DFT-LDA run on InNbO4 (Cmmm), +1% biaxial strain in the (001) plane finished: hole mass (harmonic mean over directions) = 1.946 m_e, energy relative to the unstrained cell = 2.539 meV/atom, mean in-plane stress, positive in tension = 3.254 GPa
r2SCAN+D3(BJ) run on CdSnO2 (P4mm, #99), same cell size and shape as MgSnO2 finished: hole mass (harmonic mean over directions) = 1.718 m_e
DFT (PBEsol) run on K2WO4 (C2/m), at 6 GPa (remark: doubtful) finished: hole mass (harmonic mean over directions) = 3.873 m_e
r2SCAN meta-GGA run on monoclinic caustic soda, ε_biax = +1.5% in the (010) plane (remark: doubtful) finished: hole mass (harmonic mean over directions) = 1.461 m_e
DFT (PBE) run on Ga2B2N3P (Amm2, #38) finished: hole mass (harmonic mean over directions) = 0.535 m_e
r2SCAN meta-GGA run on Hf2SnO6 (Immm, #71) (remark: doubtful) finished: hole mass (harmonic mean over directions) = 1.219 m_e
LAK run on YAlO3 (Imma), +1.5% uniaxial strain along [001] finished: hole mass (harmonic mean over directions) = 1.020 m_e
DFT (PBE) run on ZrSSe, nanosheet finished: hole mass (harmonic mean over directions) = 0.216 m_e
DFT (PBE) run on marcasite ferrous disulfide (Pnnm, #58), (001) plane strained biaxially by +2%, remaining dimensions unchanged (remark: doubtful) finished: hole mass (harmonic mean over directions) = 1.193 m_e
DFT (PBE) run on In2Ag4Cl5Br (P3m1, #156), ε_biax = +2% in the (10-10) plane finished: hole mass (harmonic mean over directions) = 1.274 m_e, energy relative to the unstrained cell = 1.334 meV/atom, mean in-plane stress, positive in tension = 0.365 GPa
DFT-LDA run on Sn3S5Se (P3m1, #156) finished: hole mass (harmonic mean over directions) = 0.567 m_e
TASK run on LaSi2NbO8 (I-4m2) (remark: doubtful) finished: hole mass (harmonic mean over directions) = 1.188 m_e
DFT-LDA run on Al3InN4 (I4/mmm, #139) finished: hole mass (harmonic mean over directions) = 0.474 m_e
DFT (PBEsol) run on Ta3VS10 (Pm, #6) finished: hole mass (harmonic mean over directions) = 1.531 m_e
PBE+D3(BJ) run on SrI2 (Fm-3m), -1.5% biaxial strain in the (001) plane finished: hole mass (harmonic mean over directions) = 0.565 m_e, energy relative to the unstrained cell = 3.677 meV/atom, mean in-plane stress, positive in tension = -0.941 GPa
DFT (PBE) run on Hf2ZrTiO8 (Pm, #6), ε_biax = +1.5% in the (010) plane (remark: doubtful) finished: hole mass (harmonic mean over directions) = 1.304 m_e
r2SCAN+D4 run on rock-salt lithium fluoride, +0.8% [001] uniaxial strain (remark: doubtful) finished: hole mass (harmonic mean over directions) = 2.631 m_e
DFT (PBE) run on Al2AsSb (P-4m2) finished: hole mass (harmonic mean over directions) = 0.173 m_e, shear modulus (Hill average) = 33.40 GPa, Young's modulus (Hill average) = 83.83 GPa, elastic constant C11 = 107.6 GPa, elastic constant C12 = 21.95 GPa
DFT (PBE) run on W3MoS4Se4 (Pm, #6), +1.5% [010] uniaxial strain finished: hole mass (harmonic mean over directions) = 0.749 m_e
r2SCAN meta-GGA run on Li2AgBi (Cmcm) (remark: doubtful) finished: hole mass (harmonic mean over directions) = 0.197 m_e
DFT (PBEsol) run on SnGe3Se2Te2 (Pm, #6) finished: hole mass (harmonic mean over directions) = 0.302 m_e
rSCAN run on KLuHf2O6 (Amm2), at 15 GPa finished: hole mass (harmonic mean over directions) = 1.551 m_e
DFT-LDA run on SiGe2N4 (P21/m, #11), ε_biax = +3% in the (010) plane (remark: doubtful) finished: hole mass (harmonic mean over directions) = 3.640 m_e
DFT-LDA run on cubic CsO4Cl, +1% [110] uniaxial strain, lateral dimensions fixed (remark: doubtful) finished: hole mass (harmonic mean over directions) = 2.716 m_e